CdGaCrF₅ in Pmmm, No. 47 | r²SCAN+U | largest atomic moment: 2.92 μB | magnetisation: 0.00 T | lead of parallel spins over the best other order: -30.7 meV per magnetic atom
KCdAs in P6₃/mmc, No. 194 | HSE06 hybrid DFT | calculated least direct gap: 0.48 eV
HgMn(SeCN)₄ in I4̄, No. 82 | r2SCAN meta-GGA | formation energy: 0.14 eV per atom
double perovskite LiLa₂IrO₆ | r2SCAN meta-GGA | formation energy: -2.58 eV per atom